Crystal; Space group; Theory; Remark; Result
AcHAt2; R3m; r2SCAN+rVV10; -; "energy of exfoliation 14.1 meV Å⁻²; energy per atom required to isolate a layer from the bulk 59 meV per atom; ionization potential (IP) of the isolated layer 6.43 eV"
CrMo2Te6; C2/m; r2SCAN+rVV10; -; "energy of exfoliation 22.2 meV Å⁻²; energy per atom required to isolate a layer from the bulk 87 meV per atom; interlayer binding energy without relaxation of the isolated layer 28.5 meV Å⁻²; Fermi-level DOS of the isolated layer 0.24 per eV per atom; work function W of the 2D sheet 4.96 eV"
GaSe; C2/m; r2SCAN+rVV10; -; "energy of exfoliation 15.1 meV Å⁻²; energy per atom required to isolate a layer from the bulk 53 meV per atom; ionization potential (IP) of the isolated layer 5.79 eV; electron affinity of an isolated layer 3.42 eV"
AuNb2Te4; P3m1; r2SCAN+rVV10; -; "energy of exfoliation 26.6 meV Å⁻²; energy per atom required to isolate a layer from the bulk 47 meV per atom; exfoliation energy for a more favorable stacking order 27.5 meV Å⁻²; Fermi-level DOS of the isolated layer 0.49 per eV per atom; electrostatic potential step across the monolayer 0.09 eV"
RuSe2; C2/m; r2SCAN+rVV10; -; "energy of exfoliation 24.2 meV Å⁻²; energy per atom required to isolate a layer from the bulk 83 meV per atom; ionization potential (IP) of the isolated layer 5.41 eV; electron affinity of an isolated layer 4.43 eV"
Dy2Te5O13; P-1; r2SCAN+rVV10; 4f levels left out; "energy of exfoliation 47.5 meV Å⁻²; energy per atom required to isolate a layer from the bulk 68 meV per atom; ionization potential (IP) of the isolated layer 5.83 eV; electron affinity of an isolated layer 2.29 eV"
NaClO4·2H2O; P-1; r2SCAN+rVV10; -; "energy of exfoliation 18.1 meV Å⁻²; energy per atom required to isolate a layer from the bulk 29 meV per atom; interlayer binding energy without relaxation of the isolated layer 24.2 meV Å⁻²; ionization potential (IP) of the isolated layer 8.16 eV"
SnGeS2; P21/m; r2SCAN+rVV10; -; "energy of exfoliation 30.2 meV Å⁻²; energy per atom required to isolate a layer from the bulk 127 meV per atom; electrostatic potential step across the monolayer 0.43 eV"
BaFeB; P4/nmm; r2SCAN+rVV10; -; "energy of exfoliation 48.6 meV Å⁻²; energy per atom required to isolate a layer from the bulk 112 meV per atom; interlayer binding energy without relaxation of the isolated layer 63.5 meV Å⁻²; Fermi-level DOS of the isolated layer 0.73 per eV per atom; work function W of the 2D sheet 2.93 eV"
Cu3(SeO3)2F2; C2/m; r2SCAN+rVV10; -; "energy of exfoliation 23.3 meV Å⁻²; energy per atom required to isolate a layer from the bulk 48 meV per atom; interlayer binding energy without relaxation of the isolated layer 35.8 meV Å⁻²; ionization potential (IP) of the isolated layer 5.53 eV"
PdPt3S8; R-3m; r2SCAN+rVV10; -; "energy of exfoliation 19.7 meV Å⁻²; energy per atom required to isolate a layer from the bulk 71 meV per atom; exfoliation energy for a more favorable stacking order 22.0 meV Å⁻²"
VSe5; Cmcm; r2SCAN+rVV10; -; "energy of exfoliation 17.2 meV Å⁻²; energy per atom required to isolate a layer from the bulk 61 meV per atom; work function W of the 2D sheet 4.61 eV; monolayer thickness between outermost atomic centers 4.82 angstrom; interlayer spacing in the crystal 6.73 angstrom"
TiNb2Te6; C2/m; r2SCAN+rVV10; -; "energy of exfoliation 23.4 meV Å⁻²; energy per atom required to isolate a layer from the bulk 94 meV per atom; Fermi-level DOS of the isolated layer 0.32 per eV per atom; work function W of the 2D sheet 4.89 eV; M_tot (monolayer) 1.64 μB per formula unit"
MoTe2; Cmce; r2SCAN+rVV10; -; "energy of exfoliation 19.9 meV Å⁻²; energy per atom required to isolate a layer from the bulk 72 meV per atom; exfoliation energy for a more favorable stacking order 22.6 meV Å⁻²; ionization potential (IP) of the isolated layer 5.08 eV"
TaOI2; C2/m; r2SCAN+rVV10; -; "energy of exfoliation 16.2 meV Å⁻²; energy per atom required to isolate a layer from the bulk 58 meV per atom; ionization potential (IP) of the isolated layer 5.29 eV"
HgCdTe2; Pbcn; r2SCAN+rVV10; -; "energy of exfoliation 22.2 meV Å⁻²; energy per atom required to isolate a layer from the bulk 113 meV per atom; ionization potential (IP) of the isolated layer 5.70 eV"
BiSb2Te4; R-3m; r2SCAN+rVV10; -; "energy of exfoliation 22.5 meV Å⁻²; energy per atom required to isolate a layer from the bulk 57 meV per atom; Fermi-level DOS of the isolated layer 0.65 per eV per atom; work function W of the 2D sheet 4.28 eV; monolayer thickness between outermost atomic centers 10.64 angstrom"
TiTeSe; P21/m; r2SCAN+rVV10; -; "energy of exfoliation 19.8 meV Å⁻²; energy per atom required to isolate a layer from the bulk 77 meV per atom; exfoliation energy for a more favorable stacking order 20.9 meV Å⁻²; Fermi-level DOS of the isolated layer 0.30 per eV per atom; band overlap energy of an isolated layer 0.44 eV"
V2O5; Pnma; r2SCAN+rVV10; -; "energy of exfoliation 25.0 meV Å⁻²; energy per atom required to isolate a layer from the bulk 63 meV per atom; ionization potential (IP) of the isolated layer 9.11 eV; electron affinity of an isolated layer 6.61 eV"
Au2ReCl8; P-1; r2SCAN+rVV10; -; "energy of exfoliation 14.5 meV Å⁻²; energy per atom required to isolate a layer from the bulk 74 meV per atom; Fermi-level DOS of the isolated layer 0.41 per eV per atom; work function W of the 2D sheet 6.36 eV; M_tot (monolayer) 1.35 μB per formula unit"
Mn2TeS6; C2/m; r2SCAN+rVV10; -; "energy of exfoliation 17.8 meV Å⁻²; energy per atom required to isolate a layer from the bulk 64 meV per atom; exfoliation energy for a more favorable stacking order 18.8 meV Å⁻²"
ZnSbO2Br; P21/m; r2SCAN+rVV10; -; "energy of exfoliation 26.6 meV Å⁻²; energy per atom required to isolate a layer from the bulk 75 meV per atom; ionization potential (IP) of the isolated layer 6.93 eV"